According to r2SCAN for the defects, against the other code's G0W0 band edges, delafossite AgLuO2 has a p-type pinning energy E_pin(p) − E_VBM(G₀W₀) of 0.41 eV and an n-type pinning energy below the G0W0 conduction band minimum of 1.44 eV.
At the r2SCAN for the defects, against the other code's G0W0 band edges level, zircon lutetium vanadate shows a p-type pinning energy E_pin(p) − E_VBM(G₀W₀) of 1.26 eV and an n-type pinning energy below the G0W0 conduction band minimum of -0.55 eV.
At the r2SCAN for the defects, against the other code's G0W0 band edges level, InO6SbZn2 (space group No. 146) shows a p-type pinning energy E_pin(p) − E_VBM(G₀W₀) of 2.39 eV and an n-type pinning energy below the G0W0 conduction band minimum of -0.28 eV.
According to r2SCAN for the defects, against the other code's G0W0 band edges, RhTaO4 (space group I41md) has a p-type pinning energy E_pin(p) − E_VBM(G₀W₀) of 0.29 eV and an n-type pinning energy below the G0W0 conduction band minimum of 1.04 eV.
According to r2SCAN for the defects, against the other code's G0W0 band edges, Al7GaO12 (space group No. 148) has a p-type pinning energy E_pin(p) − E_VBM(G₀W₀) of 1.98 eV and an n-type pinning energy below the G0W0 conduction band minimum of 2.51 eV.
According to r2SCAN for the defects, against the other code's G0W0 band edges, Mg3O4Zn (space group No. 221) has a p-type pinning energy E_pin(p) − E_VBM(G₀W₀) of 0.33 eV and an n-type pinning energy below the G0W0 conduction band minimum of 1.15 eV.
At the r2SCAN for the defects, against the other code's G0W0 band edges level, HfSnO4 (space group Cmmm) shows a p-type pinning energy E_pin(p) − E_VBM(G₀W₀) of 1.10 eV and an n-type pinning energy below the G0W0 conduction band minimum of -0.35 eV.
According to r2SCAN for the defects, against the other code's G0W0 band edges, Nb2O4Sr (space group No. 57) has a p-type pinning energy E_pin(p) − E_VBM(G₀W₀) of -1.59 eV and an n-type pinning energy below the G0W0 conduction band minimum of 0.06 eV.
According to r2SCAN for the defects, against the other code's G0W0 band edges, BNbO4 (space group No. 141) has a p-type pinning energy E_pin(p) − E_VBM(G₀W₀) of 1.14 eV and an n-type pinning energy below the G0W0 conduction band minimum of -0.77 eV.
At the r2SCAN for the defects, against the other code's G0W0 band edges level, ZnAl2GeN4 (space group I-42m) shows a p-type pinning energy E_pin(p) − E_VBM(G₀W₀) of 2.55 eV and an n-type pinning energy below the G0W0 conduction band minimum of 1.06 eV.
According to r2SCAN for the defects, against the other code's G0W0 band edges, β-triboron silicide has a p-type pinning energy E_pin(p) − E_VBM(G₀W₀) of 0.08 eV and an n-type pinning energy below the G0W0 conduction band minimum of -0.60 eV.
At the r2SCAN for the defects, against the other code's G0W0 band edges level, sodium metagermanate (Na2GeO3) (space group No. 36) shows a p-type pinning energy E_pin(p) − E_VBM(G₀W₀) of 1.83 eV and an n-type pinning energy below the G0W0 conduction band minimum of -0.02 eV.
At the r2SCAN for the defects, against the other code's G0W0 band edges level, rhombohedral perovskite AlBiO3 shows a p-type pinning energy E_pin(p) − E_VBM(G₀W₀) of 1.26 eV and an n-type pinning energy below the G0W0 conduction band minimum of 1.20 eV.
According to r2SCAN for the defects, against the other code's G0W0 band edges, CaGeO3 perovskite (space group Pnma) has a p-type pinning energy E_pin(p) − E_VBM(G₀W₀) of 1.70 eV and an n-type pinning energy below the G0W0 conduction band minimum of -0.11 eV.
According to r2SCAN for the defects, against the other code's G0W0 band edges, O16SiTi7 (space group No. 7) has a p-type pinning energy E_pin(p) − E_VBM(G₀W₀) of 1.86 eV and an n-type pinning energy below the G0W0 conduction band minimum of -0.29 eV.
According to r2SCAN+rVV10 for the defects, against the other code's G0W0 band edges, sodium indate (NaInO2) (space group No. 166) has a p-type pinning energy E_pin(p) − E_VBM(G₀W₀) of 1.29 eV and an n-type pinning energy below the G0W0 conduction band minimum of -0.58 eV.
According to r2SCAN for the defects, against the other code's G0W0 band edges, Ba2O8Sn3 (space group No. 12) has a p-type pinning energy E_pin(p) − E_VBM(G₀W₀) of 1.52 eV and an n-type pinning energy below the G0W0 conduction band minimum of -0.48 eV.
According to r2SCAN for the defects, against the other code's G0W0 band edges, barium hexatitanate (BaTi6O13) (space group No. 2) has a p-type pinning energy E_pin(p) − E_VBM(G₀W₀) of 1.92 eV and an n-type pinning energy below the G0W0 conduction band minimum of 0.18 eV.
According to r2SCAN for the defects, against the other code's G0W0 band edges, In4O9Sc2 (space group No. 165) has a p-type pinning energy E_pin(p) − E_VBM(G₀W₀) of 1.25 eV and an n-type pinning energy below the G0W0 conduction band minimum of -0.57 eV.
According to r2SCAN for the defects, against the other code's G0W0 band edges, CdNa2O4Si (space group No. 121) has a p-type pinning energy E_pin(p) − E_VBM(G₀W₀) of 2.28 eV and an n-type pinning energy below the G0W0 conduction band minimum of 0.28 eV.
At the r2SCAN+rVV10 for the defects, against the other code's G0W0 band edges level, silicon(II) sulfide (SiS) (space group No. 36) shows a p-type pinning energy E_pin(p) − E_VBM(G₀W₀) of -1.01 eV.
According to r2SCAN for the defects, against the other code's G0W0 band edges, Ti3GeO8 (space group C222) has a p-type pinning energy E_pin(p) − E_VBM(G₀W₀) of 1.90 eV and an n-type pinning energy below the G0W0 conduction band minimum of 0.01 eV.
According to r2SCAN for the defects, against the other code's G0W0 band edges, O12Sr4TiZr3 (space group No. 2) has a p-type pinning energy E_pin(p) − E_VBM(G₀W₀) of 1.63 eV and an n-type pinning energy below the G0W0 conduction band minimum of -0.43 eV.
According to r2SCAN for the defects, against the other code's G0W0 band edges, orthorhombic perovskite calcium hafnium oxide has a p-type pinning energy E_pin(p) − E_VBM(G₀W₀) of 2.02 eV and an n-type pinning energy below the G0W0 conduction band minimum of 0.72 eV.